First-principles data

Calculations on the (Fe_Ga + Sn_Ga) complex in beta-gallia (C2/m) (charge +1, spin 5/2, on the Ga site with 6 O at a mean 2.00 Å and the Ga site with 6 O at a mean 2.00 Å, about C1 symmetry, nucleus: Fe with 6 O at 1.93 to 2.18 Å, part of the defect and with the most spin) with r2SCAN on HSE06 geometries (remark: transition-metal guests' couplings missed their lab check; the orbital term is left out, and may be large) yield an isotropic ⁵⁷Fe hyperfine coupling a of -16.4 MHz and an axial ⁵⁷Fe hyperfine coupling b (A∥ = a + 2b) of 0.14 MHz.